First-principles data

LDA gives a sheet of Mo₂NbSe₆ (Cm) (1 ML) a mean density of states in a window of roughly ±0.2 eV centred on E_F of 0.511 states/eV per atom.
PBEsol predicts that the (001) VTaSi surface (Pnma) (11.8 Å thick) has a mean density of states in a window of roughly ±0.2 eV centred on E_F of 0.595 states/eV per atom.
HSE06 gives the (100) Au₆NiPd surface (I4/mmm) (4.0 Å thick) a mean density of states in a window of roughly ±0.2 eV centred on E_F of 0.253 states/eV per atom and a largest atomic spin magnetic moment of 1.024 μB.
LDA predicts that the (112̄0) PtRu₅ surface (P6̄m2) (5.4 Å thick) has a mean density of states in a window of roughly ±0.2 eV centred on E_F of 1.447 states/eV per atom.
PBEsol predicts that the (110) iron metagermanate clinopyroxene surface (13.0 Å thick) has a mean density of states in a window of roughly ±0.2 eV centred on E_F of 0.186 states/eV per atom, a spin polarization near the Fermi level of -94.07 % and a largest atomic spin magnetic moment of 3.430 μB.
v2-sregTM predicts that the (101̄0) ZnRh₃La₂ surface (P6₃/mmc) (4.8 Å thick) has a mean density of states in a window of roughly ±0.2 eV centred on E_F of 1.022 states/eV per atom.
r²SCAN+D3(BJ) gives Ti₃Te₂ (I4/mmm) a mean density of states in a window of roughly ±0.2 eV centred on E_F of 0.746 states/eV per atom.
optB86b-vdW predicts that the (101̄0) Bi₂SbTe surface (R3̄m) (8.0 Å thick) (remark: doubtful) has a mean density of states in a window of roughly ±0.2 eV centred on E_F of 0.497 states/eV per atom.
HSE06 predicts that the (010) surface of V4Rh (C2/m) (6.2 Å film) has a mean density of states in a window of roughly ±0.2 eV centred on E_F of 0.699 states/eV per atom.
HSE06 gives the (100) PtLaMg surface (P4/nmm) (10.5 Å thick) a mean density of states in a window of roughly ±0.2 eV centred on E_F of 0.473 states/eV per atom.
BLYP predicts that the (112̄0) Cu₂AsCl surface (P3m1) (6.6 Å thick) (remark: doubtful) has a mean density of states in a window of roughly ±0.2 eV centred on E_F of 0.279 states/eV per atom.
r²SCAN predicts that the (112̄0) Cu₃PtCo₃ surface (R3m) (3.8 Å thick) has a mean density of states in a window of roughly ±0.2 eV centred on E_F of 0.568 states/eV per atom, a spin polarization near the Fermi level of -38.12 % and a largest atomic spin magnetic moment of 2.164 μB.
r²SCAN gives the (001) surface of La5RuTe4 (I4/m) (9.6 Å film) a mean density of states in a window of roughly ±0.2 eV centred on E_F of 0.653 states/eV per atom.
HSE06 gives AlRuZr (Cmcm) a mean density of states in a window of roughly ±0.2 eV centred on E_F of 0.414 states/eV per atom.
r²SCAN+SOC predicts that the (001) Pd₂Ti surface (I4/mmm) (4.3 Å thick) has a mean density of states in a window of roughly ±0.2 eV centred on E_F of 0.797 states/eV per atom.
HSE06 predicts that the (110) Pd₅Fe₄ surface (I4/mmm) (11.3 Å thick) (remark: doubtful: the cells may be in different spin or electronic states, so their differences needn't come from the stated change) has a mean density of states in a window of roughly ±0.2 eV centred on E_F of 0.299 states/eV per atom, a spin polarization near the Fermi level of -17.11 % and a largest atomic spin magnetic moment of 3.565 μB.
TM gives a sheet of SnTaHfSe₆ (Cm) (2-layer stack) a mean density of states in a window of roughly ±0.2 eV centred on E_F of 0.241 states/eV per atom.
HSE06 gives the (001) InPd₂ surface (Pnma) (16.5 Å thick) a mean density of states in a window of roughly ±0.2 eV centred on E_F of 0.305 states/eV per atom.
PBEsol predicts that a (110) film of CoIr₂Ge₄ (thickness ≈ 10 Å, indices referred to the ordered cell, Si substituted for the outermost Ge) has a mean density of states in a window of roughly ±0.2 eV centred on E_F of 0.638 states/eV per atom.
PBEsol gives the (001) surface of Fe8Sn (I4/mmm) (5.3 Å film) a mean density of states in a window of roughly ±0.2 eV centred on E_F of 1.079 states/eV per atom, a spin polarization near the Fermi level of -53.03 % and a largest atomic spin magnetic moment of 2.765 μB.
r²SCAN predicts that the (10-10) surface of Sc6ZnTe2 (P-62m) (13.3 Å film) has a mean density of states in a window of roughly ±0.2 eV centred on E_F of 1.108 states/eV per atom.
r²SCAN predicts that the (010) Ni₅Ir surface (Amm2) (6.4 Å thick) has a mean density of states in a window of roughly ±0.2 eV centred on E_F of 1.005 states/eV per atom, a spin polarization near the Fermi level of -64.79 % and a largest atomic spin magnetic moment of 0.963 μB.
r²SCAN gives the (100) Zn₂BaAsSb surface (P4/nmm) (9.7 Å thick) (remark: doubtful) a mean density of states in a window of roughly ±0.2 eV centred on E_F of 0.299 states/eV per atom.
PBEsol predicts that a (100) film of Ni₃Ru₄ (~8 Å thick ({221} of the parent cubic lattice), outermost Ru replaced by Rh) has a mean density of states in a window of roughly ±0.2 eV centred on E_F of 1.514 states/eV per atom.
optB86b-vdW gives Co₂VSi₃ (R3m) a mean density of states in a window of roughly ±0.2 eV centred on E_F of 0.473 states/eV per atom.
LDA predicts that CuMo (P4/mmm) has a mean density of states in a window of roughly ±0.2 eV centred on E_F of 0.664 states/eV per atom and a Fermi-surface average of v_F of 5.875 10⁵ m/s.
HSE06 predicts that the (110) CoMo₄Nb₅ surface (P4/mmm) (4.5 Å thick) (remark: doubtful) has a mean density of states in a window of roughly ±0.2 eV centred on E_F of 0.911 states/eV per atom.
r²SCAN predicts that the (100) NiIrCaP₂ surface (I4̄m2) (5.9 Å thick) has a mean density of states in a window of roughly ±0.2 eV centred on E_F of 0.501 states/eV per atom.
MS-PBEl predicts that the (110) Mo₃Ti₄ surface (C2/m) (8.0 Å thick) has a mean density of states in a window of roughly ±0.2 eV centred on E_F of 1.206 states/eV per atom.
r²SCAN gives the (001) surface of TiNbSb (P4/nmm) (17.6 Å film) a mean density of states in a window of roughly ±0.2 eV centred on E_F of 0.752 states/eV per atom.
HSE06 gives the (110) surface of Cu4As (I4/m) (8.2 Å film) a mean density of states in a window of roughly ±0.2 eV centred on E_F of 0.193 states/eV per atom.
PBEsol gives the (101̄0) Co₅Ir surface (P6̄2m) (7.5 Å thick) a mean density of states in a window of roughly ±0.2 eV centred on E_F of 1.130 states/eV per atom, a spin polarization near the Fermi level of -49.80 % and a largest atomic spin magnetic moment of 1.952 μB.